DFT results

- Si(100)-(2×1):H with one H on each dimer atom, etch step (*Si)SiCl3 → *SiCl + SiCl2(g) (SiCl2 leaving; once the site has reacted with 2 HCl), 1.18 nm² cell: transition-state theory on rev-vdW-DF2//r²SCAN+rVV10 (remark: r2SCAN+rVV10 missed its lab check on barriers; the products lie above the transition state) log10 of the rate constant of crossing the barrier in s⁻¹ (25 °C) -10.4, log10 of the rate constant of crossing the barrier in s⁻¹ (250 °C) -0.1, log10 of the rate constant of crossing the barrier in s⁻¹ (600 °C) 5.4
- bare Si0.5Ge0.5(001)-2×1 surface, epitaxially strained to silicon (−2.0%), reaction Si2H6(g) → Si2H5* + H* (dissociative adsorption) at the two atoms of one dimer (bare Ge and bare Ge), 2.36 nm² cell: transition-state theory on r²SCAN+rVV10 (remark: this method missed its lab check on barriers; one random arrangement of the alloy) log10 of the rate constant of crossing the barrier in s⁻¹ (from the adsorbed state, 800 °C) 9.5, log10 of the rate constant of crossing the barrier in s⁻¹ (from the adsorbed state, 1000 °C) 9.8
- α-cristobalite SiO2(101) with 4.9 single silanols per nm², reaction O-H* + GaMe3 → O-GaMe2* + CH4 (first ligand exchange), 1.63 nm² cell: transition-state theory on ωB97M-V//r²SCAN+rVV10 (remark: r2SCAN+rVV10 missed its lab check on barriers) log10 of the rate constant of crossing the barrier in s⁻¹ (from the adsorbed state, 300 °C) 6.0, log10 of the rate constant of crossing the barrier in s⁻¹ (from the adsorbed state, 400 °C) 7.1